Computed values

With GGA-PBEsol, we obtain for the band of the O-H stretch of weakly hydrogen-bonded OH bonded to Si (the higher in wavenumber of 2 such; one mode per cell) at the reacting site before the step O-HfCl3* + NH3 → O-HfCl2(NH2)* + HCl (earlier: HfCl4 binds at O-H and loses Cl as HCl) on low-cristobalite SiO2(101) (single-silanol coverage: 4.9 nm⁻²) (1.6 nm² surface cell) a mean length of the stretching bonds of 0.977 Å.
Calculations on the band of the antisymmetric Si-C stretch of CH3 bonded to Si (mixed with the rock of CH3 bonded to Si; 2 modes per cell) at the reacting site after the step O-H* + SiMe3(NMe2) → O-SiMe3* + HNMe2 on hydroxylated α-Al2O3(0001) (15.3 bridging OH/nm²) (1.4 nm² surface cell) with r2SCAN+rVV10 (remark: the product may have lower forms) yield a mean length of the stretching bonds of 1.879 Å, a Cartesian force constant between the bond's two atoms (along the bond) of 14.0 eV/Å² and a share of the named motion in the band of 43 %.
With r2SCAN+rVV10, we obtain for the band of the N-H stretch of hydrogen-bonded NH2 bonded to two Si (the lower in wavenumber of 2 such; one mode per cell) at the reacting site after the step N-H* + MoF6 → N-MoF5* + HF on β-Si3N4(0001) with NH2 and NH coverages of 6.0 and 6.0 nm⁻² (1.5 nm² surface cell) (remark: the product may have lower forms) a mean length of the stretching bonds of 1.049 Å, a Cartesian force constant between the bond's two atoms (along the bond) of 28.6 eV/Å² and a hydrogen-bond length from H to N of 1.95 Å.
Calculations on the band of the Si-H stretch of SiH bonded to three Si (2 modes per cell) at the reacting site after the step SiH3Cl(g) → SiH3* + Cl* (at two bonded surface atoms (bare Si and bare Si)) on otherwise H-terminated Si(110) (1.3 nm² surface cell) with GGA-PBEsol (remark: the product may have lower forms) yield a mean length of the stretching bonds of 1.506 Å.
Calculations on the band of the O-H stretch of hydrogen-bonded OH bonded to two Hf (3 modes per cell) at the reacting site before the step O-H* + HfCl4 → O-HfCl3* + HCl on hydroxylated (001) face of monoclinic-phase HfO2 with bridge-bonded OH at an areal density of 7.6 nm⁻² (1.1 nm² surface cell) with GGA-PBEsol yield a mean length of the stretching bonds of 1.002 Å.
Calculations on the band of the symmetric C-H stretch of CH3 bonded to N (mixed with the C-H stretch of CH2 bonded to C and N; the higher in wavenumber of 2 such; one mode per cell) at the reacting site after the step Ge-H* + Hf(NEtMe)4 → Ge-Hf(NEtMe)3* + HNEtMe on 2×1-reconstructed (100) face of germanium with one hydrogen atom chemisorbed on every dimer atom (1.3 nm² surface cell) with GGA-PBEsol (remark: the product may have lower forms) yield a mean length of the stretching bonds of 1.110 Å.
With rev-vdW-DF2, we obtain for the band of the antisymmetric Ru-O stretch of O bonded to three Ru (8 modes per cell) on Ru(0001), with a quarter layer of O in hcp hollows (2×2) (1.0 nm² surface cell) a mean length of the stretching bonds of 2.010 Å.